A two-dimensional (2D) nanosheet of S6 Sn2 Zr1 in C2/m (2 monolayers) was studied in r2SCAN+D3(BJ), where its ionization potential equals 6.9 eV.
The (100) surface of β-Ga2O3 in C2/m (12.1 Å film) was studied in r2SCAN meta-GGA, where its ionization potential equals 7.4 eV.
Within PBE+D3(BJ), a (010)-oriented Al1 As3 Ga1 In1 surface in Imm2 (8.2 Å slab) is found to have an ionization potential of 5.0 eV.
Within PBE+D3(BJ), a two-dimensional (2D) nanosheet of ordered Sn$_{0.75}$Ge$_{0.25}$SSe in P3m1 (2 monolayers) (remark: doubtful) is found to have an ionization potential of 6.2 eV.
Within r2SCAN+D3(BJ), a sheet of SbAsP2 in P1 (2 layers) (remark: doubtful) is found to have an ionization potential of 3.8 eV.
Within DFT-LDA, a (010)-oriented ordered Sn$_{0.5}$Si$_{0.5}$O$_2$ surface in Cmmm (15.9 Å slab) is found to have an ionization potential of 7.4 eV.
Within HSE06@PBE, a (11-20)-oriented ordered AlP$_{0.5}$As$_{0.5}$ surface in R3m (17.8 Å slab) is found to have an ionization potential of 5.9 eV.
Within rev-vdW-DF2, a sheet of CoNiBr4 in P2/m (1 layer) is found to have an ionization potential of 6.0 eV.